4H-SiC (P63mc) with Sn on 2.08% of the Si sites (1.0×10²¹ cm⁻³), periodic array of neutral dopants, site beside 4 C (hexagonal), at the undoped r2SCAN lattice, site symmetry 3m, no spin-orbit coupling by r²SCAN (remark: not checked against measurements) → computed intrinsic band gap of the host material 2.605 eV
decomposition of adsorbed CCHCHCHCC to adsorbed CCHCHCHC and adsorbed atomic carbon on Al/Sc-terminated Al3Sc(111) by r2SCAN+rVV10//rev-vdW-DF2 (remark: the same calculation in rev-vdW-DF2 missed its lab check) → activation energy from the adsorbed reactant 0.59 eV
cation-deficient wurtzite AlN with 2.08% of cation sites vacant to compensate Zr on 6.25% of cation sites, (0001) film at +3% biaxial strain, one quasi-random Al44Zr3N48 cell by GGA-PBEsol (remark: not checked against measurements) → a 3.253 Å, lattice constant c 4.832 Å
decomposition of surface-bound N2 to 2 surface-bound nitrogen atoms on the Mo(321) facet by optB88-vdW//rev-vdW-DF2 (remark: the same calculation in rev-vdW-DF2 missed its lab check) → activation energy from the adsorbed reactant 0.21 eV, transition-state energy relative to the gas-phase reactant -1.58 eV
zirconium(IV) carbide (#225), vacancy-mediated migration of ruthenium, on C's site, paired with a vacancy of C by RPBE on r2SCAN geometries (remark: not checked against measurements; activation energies built on it missed their lab check) → 3D migration barrier 2.11 eV, highest transition-state energy among the impurity hops, referenced to the ground-state impurity–vacancy complex 0.22 eV
gas-phase reaction TaMe5 + H2O → TaMe4(OH) + CH4 by CCSD(T)//PBE0-D3(BJ) (remark: not checked against measurements) → reaction enthalpy change, ΔH_rxn (298 K) -175.5 kJ/mol
OH-terminated amorphous Ta2O5 (4.7 OH nm⁻²), reaction C5H7O2* + H* → Hacac at a full inhibitor layer of acetylacetone (enol) (bound by Hacac + OH* → C5H7O2* + H2O; 3.1 per nm²), 1.27 nm² cell by rev-vdW-DF2//r2SCAN+rVV10 (remark: r2SCAN+rVV10 missed its lab check on layers' densities and losses; one patch of a glass that a learned potential made; other bonds change too; the gaseous product is hardly bound there; the slab has a lower form) → reaction energy with products adsorbed 1.08 eV
clean platinum (111) surface, MoOF4 adsorbed, 1.07 nm² cell, gas at 10 Pa by transition-state theory on optB88-vdW//r2SCAN+rVV10 (remark: not checked against measurements; its electronic state is in doubt) → log10 of the fractional coverage of physisorbed or chemisorbed intact molecules in equilibrium with the gas at 250 °C, not counting reactions -7.6